DFT results

HfGe [Cmcm] | DFT (r2SCAN) | formation energy per atom -0.67 eV atom⁻¹
tetragonal Sr3GeO5(1 1 2) surface [No. 140] | DFT (r2SCAN) | E_surf 1.04 J m-2
LiNbO3-type ZnSnO3 [R3c] | DFT (r2SCAN) | mean atomic volume 11.2 Å^3/atom
L12 Cu3Ag(2 2 1) surface [No. 221] | DFT (r2SCAN) | E_surf 1.43 J m-2
AgCuZnGeTe4 [I-4], temperature: 300 | Boltzmann equation in r²SCAN | κ_l,avg (300 K, phonon BTE, r2SCAN) 3.69 W/(m K) | lattice thermal conductivity along the least conductive direction at 300 K (BTE, r2SCAN) 3.51 W/(m K) | highest-to-lowest directional ratio of lattice thermal conductivity κ_l at 300 K obtained by solving the BTE with r2SCAN force constants 1.08 | mean fractional phonon linewidth ⟨Γ/ω⟩ at T = 300 K from r²SCAN 1.9 %
orthorhombic TiPdSi (titanium palladium silicide) [No. 62] | DFT (r2SCAN) | density ρ 6.87 g/cc | energy above the convex hull of competing phases -92 meV per atom | cohesive energy (E_coh) 5.35 eV atom⁻¹ | electronic density of states at the Fermi level N(E_F) 0.13 per eV per atom
Sc3Mg8 [R-3m] | r²SCAN+rVV10 | middle principal plasma frequency normalised by the highest 0.96 | solar-weighted absorptance of a planar surface 36 % | light transmittance τ_v of a layer of thickness 10 nm under daylight illumination 26 % | plasmonic quality factor −ε_1/ε_2 at 633 nm 0.50 | R(633 nm) 64 % | reflectivity difference ΔR between polarisations at λ = 633 nm 2 points
orthorhombic LaGe (lanthanum germanide) [No. 63] | DFT (r2SCAN) | mean atomic volume 27.0 Å^3/atom
Sc6SbO12 [R-3] | DFT (r2SCAN) | formation energy per atom -3.31 eV atom⁻¹
monoclinic SrGa4O7 (strontium gallium oxide) [No. 15] | r²SCAN0 | electronic contribution to the dielectric constant 2.86 | frequency of the lowest-lying optic mode at the zone centre 78 cm⁻¹ | highest zone-centre vibrational frequency including the LO shift 891 cm⁻¹
tetragonal ordered Hg0.5Zn0.5S [No. 115] | r²SCAN+rVV10 | mean atomic volume 22.2 Å^3/atom
GeSiTe3 [P-31m] | G0W0@r²SCAN | inelastic lifetime τ of 2 eV electrons in the G0W0 approximation 14.4 fs | G0W0 electron inelastic mean free path at 2 eV 5.3 nm | G0W0 electron inelastic mean free path at 5 eV 0.8 nm | quasihole lifetime at 2 eV from one-shot GW 3.0 fs | hot-hole inelastic mean free path λ_h at 2 eV from one-shot GW 1.1 nm
wurtzite CdO [No. 186] | DFT (r2SCAN) | ion-clamped dielectric constant (r²SCAN) 7.87 [experimental value: CdO (cubic, Fm-3m): electronic permittivity = 5.3]
tetragonal ScNi4P3 (scandium nickel phosphide) [No. 123], (1 1 3) surface, ISPIN = 1 | DFT (r2SCAN) | E_surf 1.34 J m-2
cubic FeV2O4 | r²SCAN+U | incompressibility 183 GPa
monoclinic Ba2Ru3O8 (barium ruthenium oxide) [No. 12] | DFT (r2SCAN) | G-modulus 31 GPa | elastic modulus (E) 86 GPa
orthorhombic Hf-Mn-Ga compound Hf3Mn2Ga6(0 0 1) surface [No. 59] | DFT (r2SCAN) | E_surf 1.63 J m-2
tetragonal Sc-Mg-Zn compound Sc4MgZn5 [No. 123], spin-orbit: if heavy | r²SCAN with the coupling to phonons | linear specific heat coefficient γ_el (r2SCAN, incl. any SOC correction) 19.74 mJ/(mol K²)
Zr2PdSb3 [P-4m2] | r²SCAN+rVV10 | formation energy per atom -0.69 eV atom⁻¹
β-NaFeO2-type LiGaSe2 | DFT (r2SCAN) | G-modulus 19 GPa | elastic modulus (E) 50 GPa
monoclinic Ge3WO6 [No. 15] | HSE06, with r²SCAN's spin-orbit correction | computed bandgap of the photodiode absorber 3.39 eV
trigonal SrGeTeO6 [No. 149] | r²SCAN with independent particles and HSE06's gap | ν_d 52.3 | polarization-dependent absorption edge shift 0.11 eV | high-frequency dielectric constant ε_∞ in the independent-particle approximation 3.15 | theoretical maximum solar cell efficiency for a film 500 nm thick 0.0 % | absorption coefficient at 589 nm 0.00 per μm
trigonal Ba2MgH6 (barium magnesium hydride) [No. 164] | DFT (r2SCAN) | computed direct gap E_g^dir 3.56 eV
tetragonal LiBS2 [No. 122], start: r²SCAN, carriers: holes | G0W0@r²SCAN | G0W0 hole effective mass along the lightest direction 0.40 m_0 | G₀W₀ quasiparticle hole mass in the direction of largest mass 0.61 m_0 | assured DOS mass m_d* for holes from G₀W₀ 0.51 m_0 | G₀W₀ valence-band complexity factor 1.0 | assured hole Fermi-surface complexity factor N_v*K* at the G₀W₀ level 1.0